## monoclinic Y$_3$Ni$_4$Cu$_2$ (No. 12)
DFT (r2SCAN) results
Y 4d PDOS per atom integrated over occupied states: 2.2
normalized first moment of the occupied Y 4d projected density of states about E$_F$: -2.32 eV
Ni 3d PDOS per atom integrated over occupied states: 8.9
normalized first moment of the occupied Ni 3d projected density of states about E$_F$: -1.84 eV
Cu 3d PDOS per atom integrated over occupied states: 9.7
normalized first moment of the occupied Cu 3d projected density of states about E$_F$: -3.21 eV

## triclinic C$_{36}$H$_{29}$N$_3$O$_8$ (No. 1)
r²SCAN+rVV10 results
calculated E$_g$ (direct): 1.58 eV

## hexagonal Co$_2$TiSn (No. 194)
DFT (r2SCAN) results
Co 3d PDOS at E$_F$ (states/eV/Co atom): 0.093
Ti 3d PDOS at E$_F$ (states/eV/Ti atom): 0.49
Sn 5s PDOS at E$_F$ (states/eV/Sn atom): 0.006
Sn 5p PDOS at E$_F$ (states/eV/Sn atom): 0.062

## Fe3AlC (R-3m)
DFT (r2SCAN) results
Fe 3d PDOS per atom integrated over occupied states: 6.7
normalized first moment of the occupied Fe 3d projected density of states about E$_F$: -2.81 eV
Al 3p PDOS per atom integrated over occupied states: 2.5
normalized first moment of the occupied Al 3p projected density of states about E$_F$: -3.73 eV
C 2p PDOS per atom integrated over occupied states: 3.5
normalized first moment of the occupied C 2p projected density of states about E$_F$: -5.60 eV

## trigonal RbNaCeBr$_6$ (No. 163)
r²SCAN+rVV10 results
bromine 4p band centre (filled states only, valence band top at zero): -0.86 eV

## monoclinic CsHfS$_3$ (No. 15)
hybrid DFT (HSE06) results
calculated band gap: 2.61 eV

## monoclinic ordered PdSn$_{0.25}$Si$_{0.75}$ (No. 6)
DFT (r2SCAN) results
reflectivity at 450 nm: 52 %
reflectivity at 550 nm: 53 %
reflectivity at 633 nm: 52 %
reflectivity at 650 nm: 51 %

## tetragonal Sc$_5$AgAl$_4$ (No. 123)
DFT (r2SCAN) results
shear modulus μ: 40.9 GPa
modulus of elasticity in tension: 106 GPa
Poisson ratio: 0.29
volumetric mass density: 3.78 g/cc
K: 83.3 GPa
universal anisotropy: 5.9

## rhombohedral Cr$_2$(PO$_4$)$_3$ (No. 167)
r²SCAN+U results
Cr 3d PDOS at E$_F$ (states/eV/Cr atom): 0.94
P 3p PDOS at E$_F$ (states/eV/P atom): 0.015
O 2p PDOS at E$_F$ (states/eV/O atom): 0.31

## rhombohedral Y$_2$Mn$_3$Al (No. 166)
DFT (r2SCAN) results
shear modulus μ: 49.1 GPa
modulus of elasticity in tension: 117 GPa
Poisson ratio: 0.19
volumetric mass density: 5.03 g/cc
K: 63.7 GPa
universal anisotropy: 0.08

## tetragonal Hf$_4$MnRh$_3$ (No. 123)
DFT (r2SCAN) results
NN Hf–Mn separation: 2.75 Å
NN Hf–Rh separation: 2.77 Å

## tetragonal Zr$_5$Au$_4$In (No. 123)
DFT (r2SCAN) results
plasma frequency: 5.15 eV
RMS Fermi velocity: 4.81 ×10⁵ m/s
ρ·λ: 9.65 ×10⁻¹⁶ Ω m²
minimum plasma energy ħω_p: 4.03 eV
maximum plasma frequency: 5.63 eV
ρλ along the most favorable axis: 7.99 ×10⁻¹⁶ Ω m²